First-principles data

[PET-OMAD-S (machine-learned potential)] Ca2PdAu (Amm2, #38): bulk modulus = 52 GPa
[GGA-PBEsol] BaMg2AgAu (I4mm, #107) (remark: without LO-TO splitting): ω_max(Γ) = 245 cm^-1